ZrTa2Al4 in I4/mmm by DFT-HSE06 (remark: doubtful: the average over energy may be far from the value at the Fermi level itself, and can even change the other way) -> density of states within about 0.2 eV of the Fermi level 0.212 states/eV per atom
MnGe4 in Im-3m, #229 by PBEsol+SOC -> density of states within about 0.2 eV of the Fermi level 0.595 states/eV per atom, largest spin moment on one atom 2.397 μB, largest orbital moment on one atom, in size 0.024 μB
AuRuHfMg in F-43m, #216, fixed MgHfRuRh cell by DFT (LDA) -> density of states within about 0.2 eV of the Fermi level 0.514 states/eV per atom, mean Fermi velocity 5.627 10⁵ m/s
CaRh2P2 in I4/mmm by WC -> density of states within about 0.2 eV of the Fermi level 0.568 states/eV per atom
In4Se3 in R-3m by DFT (LDA) -> density of states within about 0.2 eV of the Fermi level 0.419 states/eV per atom
Cr2Ni in Fmmm, on the lattice of Nb2Ni by DFT-r2SCAN -> density of states within about 0.2 eV of the Fermi level 1.441 states/eV per atom, mean Fermi velocity 2.080 10⁵ m/s
Ta4C2PS in P-6m2, #187, fixed V4C2PS cell by DFT-r2SCAN -> density of states within about 0.2 eV of the Fermi level 0.313 states/eV per atom
ordered Zr0.25Ti0.75Cu in P4mm, #99, fixed ZrTi3Au4 cell by TM -> density of states within about 0.2 eV of the Fermi level 0.710 states/eV per atom
Ti3ZnAl3Si2 in P-62m by DFT-PBEsol -> density of states within about 0.2 eV of the Fermi level 0.629 states/eV per atom, shear modulus (Hill average) 67.14 GPa, Young's modulus (Hill average) 171.7 GPa, elastic constant C11 217.4 GPa, elastic constant C12 92.36 GPa, elastic constant C13 97.86 GPa
IrW in Cmmm, #65 by DFT-PBEsol -> density of states within about 0.2 eV of the Fermi level 0.707 states/eV per atom, mean Fermi velocity 4.354 10⁵ m/s, Drude plasma energy (mean over directions) 5.527 eV, resistivity times mean free path, ρλ (mean over directions) 8.612 10⁻¹⁶ Ω m²
YAu2 in I4/mmm by DFT-PBEsol -> density of states within about 0.2 eV of the Fermi level 0.356 states/eV per atom, mean Fermi velocity 6.656 10⁵ m/s, shear modulus (Hill average) 42.70 GPa, Young's modulus (Hill average) 114.0 GPa, elastic constant C11 141.4 GPa, elastic constant C12 99.94 GPa
A15 V3Si, -3% axial strain in the [110] direction by AM05 -> density of states within about 0.2 eV of the Fermi level 1.353 states/eV per atom, energy relative to the unstrained cell 4.246 meV/atom, uniaxial stress, positive in tension -5.219 GPa
Ba2AuCu in Fm-3m, on the lattice of Ca2AuCu by DFT-HSE06 -> density of states within about 0.2 eV of the Fermi level 0.677 states/eV per atom, mean Fermi velocity 5.663 10⁵ m/s
Y2PTe in R-3m, #166 by SCAN -> density of states within about 0.2 eV of the Fermi level 0.364 states/eV per atom, mean Fermi velocity 6.064 10⁵ m/s
MgCoB in P4/nmm by DFT-PBEsol -> density of states within about 0.2 eV of the Fermi level 0.219 states/eV per atom, shear modulus (Hill average) 80.45 GPa, Young's modulus (Hill average) 193.3 GPa, elastic constant C11 243.5 GPa, elastic constant C12 79.68 GPa, elastic constant C13 72.71 GPa
V3Te2 in I4/mmm, #139 by DFT (LDA) -> density of states within about 0.2 eV of the Fermi level 0.789 states/eV per atom, shear modulus (Hill average) 28.65 GPa, Young's modulus (Hill average) 74.65 GPa, elastic constant C11 181.4 GPa, elastic constant C12 72.93 GPa, elastic constant C13 19.16 GPa
Ag2LaGeSi in I4mm, #107, +2.4% biaxial strain parallel to (001) by DFT-r2SCAN -> density of states within about 0.2 eV of the Fermi level 0.272 states/eV per atom, energy relative to the unstrained cell 10.41 meV/atom, mean in-plane stress, positive in tension 3.172 GPa
AlNi2Mg in P4/mmm, #123 by HISS -> density of states within about 0.2 eV of the Fermi level 0.330 states/eV per atom, mean Fermi velocity 6.593 10⁵ m/s, shear modulus (Hill average) 56.46 GPa, Young's modulus (Hill average) 147.1 GPa, elastic constant C11 177.2 GPa, elastic constant C12 95.06 GPa
InTi2ZrB in P4/mmm, #123 by DFT-HSE06 -> density of states within about 0.2 eV of the Fermi level 0.485 states/eV per atom, shear modulus (Hill average) 100.7 GPa, Young's modulus (Hill average) 241.4 GPa, elastic constant C11 301.5 GPa, elastic constant C12 60.84 GPa, elastic constant C13 39.89 GPa
Bi2Sc3S in Immm, #71 by SOGGA11 -> density of states within about 0.2 eV of the Fermi level 0.435 states/eV per atom
Sc2Zr2CoNiZn2 in I4mm, at 2 GPa by DFT-r2SCAN (remark: doubtful: the average over energy may be far from the value at the Fermi level itself, and can even change the other way) -> density of states within about 0.2 eV of the Fermi level 0.756 states/eV per atom
Rh5Mg in R32, #155, at a pressure of 6 GPa by DFT-HSE06 -> density of states within about 0.2 eV of the Fermi level 0.894 states/eV per atom
Ti2N in P-3m1, #164, fixed Hf2N cell by DFT-PBEsol -> density of states within about 0.2 eV of the Fermi level 0.974 states/eV per atom, mean Fermi velocity 2.107 10⁵ m/s
NiZnSb2 in P-3m1, #164, fixed AuNiSb2 cell by HISS -> density of states within about 0.2 eV of the Fermi level 0.310 states/eV per atom, mean Fermi velocity 7.773 10⁵ m/s